Formula & Symmetry & System & Functional & Result \\
\hline
Al$_{2}$BeSeTe$_{3}$ & P1 & uniaxial ε_[100] = +3%, ε$_{⊥}$ = 0 & HISS & theoretical VBM–CBM gap 2.7 eV \\
K2ThCl4IBr & Cm & - & MS0 & formation energy from the elements -2.1 eV/atom \\
CoMn$_{4}$Nb$_{6}$Pd & I4/mmm & - & r²SCAN & formation energy from the elements 0.0 eV/atom \\
GeIn$_{2}$SnTe$_{4}$ & P2/m & - & HISS+SOC & density of states N(E) averaged over approximately E$_{F}$ ± 0.2 eV 0.350 states/eV per atom \\
GaNi$_{2}$Y & R$\bar{3}$m & - & HSE06 & V/N 16 Å³/atom \\
GaNb & Cmcm & - & r2SCAN+rVV10 & V/N 16 Å³/atom \\
ClF & P2$_{1}$/c & P = 3 GPa & HSE06+D3 & longest Cl bond length in the first coordination shell 1.626 angstrom; volume change -20.81 % \\
CuIrRhTi & Pmmm & - & vdW-DF-C09 & formation energy from the elements -0.5 eV/atom \\
C$_{3}$Hf$_{2}$Ta & P$\bar{3}$m1 & - & PET-OMat-S (machine-learned potential) & lowest optical phonon frequency at Γ (imaginary shown as negative) 103.0 1/cm \\
Zr2MoAg & P4/mmm & - & PBEsol & lowest optical phonon frequency at Γ (imaginary shown as negative) 99.16 1/cm \\
NiPdSi$_{2}$ & Pmm2 & - & vdW-DF2 & formation energy from the elements -0.1 eV/atom \\
ordered PtTe$_{0.5}$S$_{1.5}$ & P$\bar{3}$m1 & - & rVV10 & single-crystal elastic constant C33 31.86 GPa; single-crystal elastic constant C44 22.60 GPa; maximum zone-centre phonon frequency ω$_{max}$ of the modelled cell 313.7 1/cm; Poisson's ratio ν$_{H}$ in the Hill approximation 0.252 \\